First-principles data

formula, system, theory, remark, enthalpy of reaction at 298 K [eV]
reaction Rh(acac)(cod)(g) + 21/2 O3(g) → Rh(s) + 11 CO2(g) + 2 CO(g) + 19/2 H2O(g), "acac: acetylacetonate, cod: 1,5-cyclooctadiene", CCSD(T) with measured sublimation enthalpies, -, -84.27
5 MoOCl₄ (g) + 32 SiHCl₃ (g) → Mo₅Si₃ (s) + 29 SiCl₄ (g) + 11 H₂ (g) + 5 H₂O (g), -, CCSD(T) with measured sublimation enthalpies and rev-vdW-DF2's formation energy of the solid, -, -22.81
the reaction 5 Ti(C6H6)2(g) + 6 SiH3Cl(g) → Ti5Si3(s) + 10 C6H6(g) + 3 SiH2Cl2(g) + 6 H2(g), -, ωB97M(2) with measured sublimation enthalpies and rev-vdW-DF2's formation energy of the solid, the same calculation in ωB97M-V missed its lab check, -7.10
reaction NiCp(NO)(g) + 3 H2(g) → Ni(s) + CpH(g) + NH3(g) + H2O(g), -, CCSD(T) with measured sublimation enthalpies, -, -3.12